When Pr₂Au₃Sb [Pmm2, no. 25] is calculated with DFT (r2SCAN) (remark: 4f levels left out), the computed energy band gap is 0.0 eV. Experimentally, GaP (F-43m) has a surface energy of 2 J/m² (single crystal, (111) face, indentation bend fracture). When wurtzite GaP(21-30) surface [P6₃mc, no. 186] is calculated with r2SCAN+rVV10, the E_surf is 1.0 J/m^2. When Sc₅Se₂ [C2/c, no. 15] is calculated with a learned potential, harmonic, on a structure that the potential relaxed and DFT didn't, the frequency of the softest zone-centre optic mode with a machine-learning interatomic potential (negative when imaginary) is 75 cm^-1, the highest Γ-point phonon frequency without LO-TO splitting (machine-learning potential) is 278 cm^-1, the phonon ω_min over cell-doubling q (ML potential, < 0 if imaginary) is 39 cm^-1, the most negative phonon frequency (MLIP, 0 if no imaginary modes) is 0 cm^-1, the highest phonon frequency from a machine-learned interatomic potential is 283 cm^-1 and the average phonon frequency from a machine-learning interatomic potential is 171 cm^-1. We ran linear response in r2SCAN on Sc₃AlC₄ [Immm, no. 71] and found that its electron-phonon coupling constant λ is 0.29. We ran Boltzmann equation in the hybrid HSE06 on CuZn2GaTe4 [I-42m] and found that its relative coherence contribution to the lattice thermal conductivity at 300 K (BTE, HSE06) is 1.27 %, its max-to-min anisotropy ratio of the phonon thermal conductivity at 300 K from HSE06 BTE calculations is 1.04, its lattice contribution to the thermal conductivity at 300 K, minimized over direction (Boltzmann equation, HSE06 hybrid functional) is 10.51 W/mK, its average fractional linewidth Γ/ω at T = 300 K from the HSE06 phonon BTE is 1.10 % and its orientation-averaged phonon thermal conductivity at 300 K calculated with the HSE06 hybrid functional is 10.66 W/mK. When VO [Pmmn, no. 59] (temperature: 300, mass of: O, mass: 50.9) is calculated with Boltzmann equation in the hybrid HSE06, with O's mass set to 50.9 (remark: without scattering by spins), the direction-averaged lattice thermal conductivity κ_lat at 300 K from the HSE06 phonon BTE with one element's atomic mass altered is 63.46 W/mK, the κ_L along the highest-κ_L direction with one element's mass modified (BTE, HSE06, 300 K) is 76.31 W/mK, the lattice thermal conductivity along the least conductive direction at 300 K (BTE, HSE06, atomic mass of one element changed) is 54.71 W/mK, the lattice thermal conductivity anisotropy ratio κ_max/κ_min at 300 K (BTE, HSE06, one element's mass changed) is 1.39, the average κ_L without isotope scattering at 300 K (HSE06 BTE, one element's mass modified) is 63.91 W/mK and the a-axis phonon thermal conductivity κ_ph at T = 300 K from HSE06 Boltzmann transport with one element's mass artificially changed is 76.31 W/mK. When ScZr₄N(110) surface [C2/c, no. 15] is calculated with DFT (r2SCAN), the work function Φ is 3.0 eV. We ran Boltzmann equation in r2SCAN+U on CeNiTeO₆ [P4₂nm, no. 102] (remark: without scattering by spins) and found that its ratio of maximum to minimum directional lattice thermal conductivity at 300 K from the Boltzmann transport equation with r2SCAN+U is 1.20, its κ_lat along the lowest-conductivity axis (T = 300 K, BTE, r²SCAN+U) is 3.43 W/mK and its orientation-averaged phonon thermal conductivity at T = 300 K from r²SCAN+U Boltzmann transport calculations is 3.90 W/mK. When Ag₂Cl₃ [R-3c, no. 167] is calculated with r2SCAN+rVV10, the computed energy band gap is 0.0 eV. We ran r2SCAN+rVV10 on ordered BeTe₀.₅Se₀.₅ [P-4m2, no. 115] and found that its shear modulus μ is 49 GPa and its Young's modulus (Y) is 119 GPa. We ran DFT (r2SCAN) on Pd₄Cu₃Al₂(10-10) surface [P-3m1, no. 164] and found that its E_surf is 1.8 J/m^2. We ran r2SCANh on Cu3MgFe2O8 [C2/m] and found that its atomic volume is 10 Å^3/atom. We ran r2SCAN+rVV10 on Cs₆HfS₄ [P6₃mc, no. 186] and found that its width of the photon-energy interval showing hyperbolic behaviour is 0.00 eV, its C*_ab is 11, its L* colour parameter is 29, its a* (redness/greenness) is 8, its b* (yellowness/blueness) is -8 and its smallest principal value of ħω_p is 0.95 eV. We ran DFT (PBEsol) on Ti₃GaN [Cmcm, no. 63] and found that its resistivity ρ at 300 K is 28 micro-ohm cm. We ran r2SCAN+rVV10 on Hf2Te3 [P63/mmc] and found that its unscreened plasma frequency along b is 1.92 eV, its ω_p (E ∥ c) is 0.18 eV and its ħω_p (largest principal component) is 1.92 eV. We ran DFT (r2SCAN) on SrAl₂As₂O₇ [R-3c, no. 167] and found that its ε_∞ (r2SCAN) is 2.95. We ran Boltzmann equation in r2SCAN, with Ga's mass set to 27 on chalcopyrite CuGaS₂ [I-42d, no. 122] (temperature: 300, mass of: Ga, mass: 27.0) and found that its r2SCAN Boltzmann-transport lattice thermal conductivity κ_lat at 300 K, averaged over x, y and z, with the mass of one element artificially changed is 7.74 W/mK, its r2SCAN Boltzmann-transport lattice thermal conductivity κ_l along the best-conducting direction at 300 K after mass substitution on one element is 8.32 W/mK, its r2SCAN BTE phonon thermal conductivity κ_ph in the direction of poorest heat conduction at 300 K, with one element assigned a different mass is 7.45 W/mK, its r2SCAN-BTE phonon thermal conductivity anisotropy factor (highest/lowest direction) at 300 K after changing the atomic mass of one element is 1.12, its κ_lat (avg., isotopically pure, 300 K, r2SCAN-BTE, mass of one element modified) is 7.77 W/mK and its mean phonon Γ/ω at 300 K (r2SCAN BTE, atomic mass of one species altered) is 2.31 %. We ran r2SCAN+rVV10 on CuHg₂AlTe₄(110) surface [I-4, no. 82] and found that its E_surf is 0.5 J/m^2. When CdZn₄Se₄S [Imm2, no. 44] is calculated with r2SCAN+rVV10, the magnetic moment per atom is 0.0 Bohr magnetons per atom. We ran DFT (r2SCAN) on Y7In3N2 [I4/mmm] and found that its shear modulus μ is 48 GPa and its Young's modulus (Y) is 118 GPa. We ran rev-vdW-DF2 on Cu₃HfTe₄ [P-43m, no. 215] and found that its ΔE_f is -0.3 eV per atom. When BeTe(110) surface [F-43m, no. 216] is calculated with DFT (r2SCAN), the E_surf is 0.5 J/m^2. We ran DFT (r2SCAN) on Mn₂Fe₅Al(11-23) surface [R-3m, no. 166] (remark: perhaps lowered by a distortion) and found that its E_surf is 2.0 J/m^2. When Li₃SbO₄ [P2/c, no. 13] is calculated with r2SCAN+rVV10, the computed smallest direct gap is 4.16 eV.